DFT results

ordered Cd0.5Hg0.5Te [I-42d, No. 122], Pb dopant on a Cd site, substituted fraction x = 1/8 / r2SCAN / computed occupied-unoccupied gap 0.163 eV
Gd2GeO5 [P21/c, No. 14], Rh dopant on a Ge site, substituted fraction x = 1/4 / HSE06 / computed occupied-unoccupied gap 2.366 eV / cell spin magnetic moment 57 Bohr magnetons / maximum local spin moment 6.850 Bohr magnetons
AuCoO2 [P63/mmc] / vdW-DF-cx / computed occupied-unoccupied gap 0.078 eV
YHBrI [P63mc, No. 186], Se dopant on a Br site, substituted fraction x = 1/8 / HSE06+D3(BJ) / computed occupied-unoccupied gap 0.432 eV
Sn2GeS3Se3 [P3m1], Cl substituting for Se (site 2 of 3), 1 in 12 / r2SCAN+rVV10 / computed occupied-unoccupied gap 0.000 eV
Bi4Ni4Zr2Hf [Fmm2, No. 42], neutral Ni vacancy, 33-site supercell / PBEsol / computed occupied-unoccupied gap 0.191 eV
ordered Ta0.25Nb0.75N [Amm2, No. 38], neutral Ta on the Nb site (site 2 of 3), 24-site supercell / rev-vdW-DF2 / computed occupied-unoccupied gap 0.000 eV
ordered Hg0.75Zn0.25Se0.5Te0.5 [Pm, No. 6] / vdW-DF2 / computed occupied-unoccupied gap 0.000 eV
ordered In0.875Ga0.125Te0.375Se0.625 [P3m1, No. 156], neutral In vacancy (site 1 of 7), 48-site supercell / HSE06+D3(BJ) / computed occupied-unoccupied gap 0.000 eV / maximum local spin moment 0.116 Bohr magnetons
AuScCaSe3 [P21/m, No. 11], Ag dopant on a Ca site, substituted fraction x = 1/4 / r2SCAN+SOC / computed occupied-unoccupied gap 0.000 eV
La3NPSb [P21/m, No. 11] / HSE06 / computed occupied-unoccupied gap 0.000 eV
Al2Ga5P3Sb4 [Cm, No. 8], Ge dopant on a Sb site (site 2 of 4), substituted fraction x = 1/12 / HSE06 / computed occupied-unoccupied gap 0.000 eV
GaIn6Sb7 [P1, No. 1], neutral In vacancy (site 4 of 6), 28-site supercell / HSE06 / computed occupied-unoccupied gap 0.000 eV
ZrMnCu2S4 [Fmm2, No. 42], Mg dopant on a Cu site, substituted fraction x = 1/8 / DD-r2SCANH / computed occupied-unoccupied gap 0.844 eV / cell spin magnetic moment 1 Bohr magnetons / maximum local spin moment 4.239 Bohr magnetons
Ge2VF8 [C2/m, No. 12], neutral F vacancy (next to 1 V), 33-site supercell / HSE06+D3(BJ) (remark: doubtful: the k-mesh, or the interpolation on it, may be too coarse) / computed occupied-unoccupied gap 0.096 eV
calcium difluoride [Pnma, No. 62], neutral F self-interstitial, 48-site supercell / DD-r2SCANH / computed occupied-unoccupied gap 7.788 eV / cell spin magnetic moment 1 Bohr magnetons / maximum local spin moment 0.542 Bohr magnetons
SnZr2HfSe8 [P-3m1, No. 164], neutral Sn on the Hf site, 48-site supercell / optB88-vdW / computed occupied-unoccupied gap 0.000 eV
α-arsenic(III) telluride [C2/m, No. 12], Bi dopant on a Te site (site 1 of 3), 8.33% Bi substitution / HSE06+D3(BJ) / computed occupied-unoccupied gap 0.000 eV
ordered InP0.5Sb0.5 [Pm, No. 6], Pb dopant on an In site (site 4 of 6), substituted fraction x = 1/12 / r2SCAN / computed occupied-unoccupied gap 0.000 eV
ordered HfS0.25Se1.75 [Pm, No. 6], Nb dopant on a Hf site (site 3 of 4), substituted fraction x = 1/8 / HSE06+D3(BJ) / computed occupied-unoccupied gap 0.000 eV
WMoSe2Te2 [P3m1], I substituting for Te (site 2 of 4), 1 in 12 / rev-vdW-DF2 / computed occupied-unoccupied gap 0.000 eV
FeSi-type ruthenium monosilicide [P213, No. 198], Li dopant on a Ru site, substituted fraction x = 1/16 / r2SCAN / computed occupied-unoccupied gap 0.000 eV
IrBaNaH6 [F-43m, No. 216], Ru dopant on an Ir site, substituted fraction x = 1/4 / MS0 (remark: doubtful: the run may have ended in a false, metastable or unconverged electronic or spin state) / computed occupied-unoccupied gap 0.000 eV
In8PAs3Sb4 [Cm], Te substituting for Sb (site 2 of 4), 1 in 12 / HSE06 / computed occupied-unoccupied gap 0.000 eV
CdSc2Se4 [I41/amd, No. 141], Pb dopant on a Sc site, substituted fraction x = 1/8 / LDA / computed occupied-unoccupied gap 0.000 eV
ordered In0.5Al0.5P0.5Sb0.5 [P3m1, No. 156] / PBEsol / computed occupied-unoccupied gap 0.035 eV
zirconium(IV) molybdate [P-3m1, No. 164], Cu dopant on a Mo site, 16.7% Cu substitution / HSE06+D3(BJ) / computed occupied-unoccupied gap 1.692 eV / cell spin magnetic moment 5 Bohr magnetons / maximum local spin moment 1.329 Bohr magnetons
CuCoCa2N2 [Pmmm, No. 47], neutral Co vacancy, 24-site supercell / HISS / computed occupied-unoccupied gap 1.773 eV / cell spin magnetic moment 3 Bohr magnetons / maximum local spin moment 2.324 Bohr magnetons
ivsite (Na3HS2O8), N dopant on an O site (site 2 of 8), substituted fraction x = 1/32 / DD-RSH-CAM / computed occupied-unoccupied gap 7.485 eV / cell spin magnetic moment 1 Bohr magnetons / maximum local spin moment 0.639 Bohr magnetons
Al5InSb6 [Pm, No. 6], neutral Sb on the Al site (site 5 of 5), 24-site supercell / HSE06 / computed occupied-unoccupied gap 0.000 eV
Al2CuAsSe2 [I-4m2, No. 119], Bi dopant on a Se site, substituted fraction x = 1/10 / HSE06 / computed occupied-unoccupied gap 0.761 eV / cell spin magnetic moment 1 Bohr magnetons / maximum local spin moment 0.277 Bohr magnetons
TlCd2AgS4 [I-42m, No. 121] / DD-PBE0 / computed occupied-unoccupied gap 1.010 eV